We ran optB88-vdW//r2SCAN+rVV10 on the reaction O-[C3H9Si]* + Hf(NO3)4 → O-Hf(NO3)3* + [C3H9Si]NO3 at a full inhibitor layer of (dimethylamino)trimethylsilane (bound by SiMe3(NMe2) + H* → SiC3H9* + C2H7N; 2.5 per nm²) on amorphous HfO₂ film surface with an areal OH density of 6.7/nm² (lateral cell area: 1.19 nm²) (remark: not checked against measurements; one patch of a glass that a learned potential made) and found that its transition-state energy (relative to the separated reactants) is 0.96 eV, its activation barrier (from the adsorbed state) is 1.81 eV, its reaction energy (from the separated reactants to the adsorbed products) is -0.33 eV and its reaction energy (from the separated reactants to the separated products) is -0.72 eV.
When the reaction Hf(NMe2)4 → C8H23HfN4* + H* (by C-H scission; Hf(NMe2)4 = tetrakis(dimethylamido)hafnium) at a full inhibitor layer of benzoic acid (bound by PhCOOH → C7H5O2* + ½ H2; 2.0 per nm²), less one molecule per cell, on clean (110) facet of W (lateral cell area: 1.48 nm²) is calculated with r2SCAN+rVV10 (remark: not checked against measurements), the transition-state energy (relative to the separated reactants) is -1.98 eV, the activation barrier (from the adsorbed state) is 0.31 eV, the shift of the transition-state energy by the inhibitor (inhibited less uninhibited surface, each at its best site) is 1.63 eV and the reaction energy (from the separated reactants to the adsorbed products) is -2.46 eV.
When the reaction CoCp2 → C10H9Co* + H* (by C-H scission; CoCp2 = bis(cyclopentadienyl)cobalt) at a full inhibitor layer of butanethiol (bound by BuSH → C4H9S* + ½ H2; 5.7 per nm²), less one molecule per cell, on bare Ru(0001) (1.57 nm² cell) is calculated with rev-vdW-DF2//r2SCAN+rVV10 (remark: not checked against measurements; the inhibitors move aside, over an unknown barrier), the transition-state energy (relative to the separated reactants) is 0.54 eV, the activation barrier (from the adsorbed state) is 1.00 eV, the shift of the transition-state energy by the inhibitor (inhibited less uninhibited surface, each at its best site) is 1.98 eV and the reaction energy (from the separated reactants to the adsorbed products) is -0.28 eV.